Crystal	Space group	System	Functional	Remark	Result
hexagonal Ge2Hf3SiW3	#189	lattice parameters set to Ti3W3Ge2Si values	SCAN	-	DOS within ~0.2 eV of E_F 0.793 states/eV per atom
tetragonal AlBaSc	#129	lattice parameters set to BaScSn values	HSE06	-	theoretical bandgap 0.00 eV
tetragonal BiSbTl2	#122	-	PET-MAD-S 1.6 (machine-learned potential)	-	atomic volume 38.9 Å³/atom
rhombohedral Ta4Ti	#166	-1.2% isotropic strain within the (0001) plane	LDA	-	atomic volume 16.8 Å³/atom
WRu2Ir	P4/mmm	-	BEEF-vdW	-	theoretical bandgap 0.00 eV
monoclinic PbSi3	#12	lattice parameters set to GeSi3 values	PET-OMat-S (machine-learned potential)	without LO-TO splitting	ω_max(Γ) 585 cm⁻¹
tetragonal BaSe4W	#141	-	PBEsol	doubtful	ε_s 10.8
tetragonal Al5MoSc2	#107	lattice parameters set to Sc2MoGa5 values	HSE06	-	DOS within ~0.2 eV of E_F 0.342 states/eV per atom
rhombohedral Br2CsIn	#166	+2.25% isotropic strain within the (0001) plane	r2SCAN	-	atomic volume 42.7 Å³/atom
trigonal CF2N2Sr2	#164	under uniaxial strain of +1% in the [1-100] direction, other dimensions fixed	r2SCAN	-	lowest optical phonon frequency at Γ (imaginary shown as negative) 69.67 cm⁻¹
monoclinic GeMgO8P2	#12	+2% strain applied along the [001] axis	r2SCAN	without LO-TO splitting	ω_max(Γ) 1246 cm⁻¹
orthorhombic BrCl3Cs2I2Sn	#42	+1% isotropic strain within the (100) plane	DD-RSH-CAM	-	theoretical minimum direct band gap 3.455 eV